| Formula | Space group | Functional | Real permittivity ε′ at 633 nm | Im(ε) at 633 nm |
|---|---|---|---|---|
| Au1 Hf4 In1 N2 | P-6m2 | DFT-r2SCAN | -4.4 | 23 |